DFT results

| Compound | System | Method | Remark | Result |
|---|---|---|---|---|
| Ir(acac)(CO)$_2$* → Ir(CO)$_2$* + acac* on Ir(111)/NH (5.6 NH per nm²) | 1.61 nm² cell, acac: acetylacetonate | r2SCAN+rVV10//rev-vdW-DF2 | the same calculation in rev-vdW-DF2 missed its lab check on clean surfaces' barriers; the layer has a lower arrangement that the search missed; the barrier may be far too high, as the path may not begin at the reactant's lowest pose; the layer rearranges into a higher form than its reference, and a lower one may exist; the search may have missed a lower arrangement of the layer; DFT didn't follow the whole path | activation barrier from the adsorbed reactant 1.84 eV; energy of the transition state relative to the gas-phase reactant -1.13 eV; energy of the transition state less that on the clean surface, both relative to the gas 1.27 eV |
| reaction Ru(C2H5)Cp(CO)* → Ru(C2H5)(CO)* + (Cp)* on Ru(10-11) | - | RPBE//rev-vdW-DF2 | a bond is so stretched that an adsorbate may be little more than its pieces; only an estimate, as no saddle converged | activation barrier from the adsorbed reactant 0.16 eV |
| reaction Rh(acac)(cod)* → Rh(acac)* + cod* on Rh(100) | acac: acetylacetonate, cod: 1,5-cyclooctadiene | RPBE//rev-vdW-DF2 | only an estimate, as no saddle converged | activation barrier from the adsorbed reactant 2.30 eV; energy of the transition state relative to the gas-phase reactant 2.32 eV |
| reaction Mo(PhMe)2* → Mo(cyclo[C(CH2)CHCHCHCHCH])(PhMe)* + H* on Mo(110) precovered with 9.1 CO per nm² | cell cross-section 1.75 nm^2 | r2SCAN+rVV10//rev-vdW-DF2 | the same calculation in rev-vdW-DF2 missed its lab check on clean surfaces' barriers | activation barrier from the adsorbed reactant 0.18 eV; energy of the transition state less that on the clean surface, both relative to the gas -0.17 eV |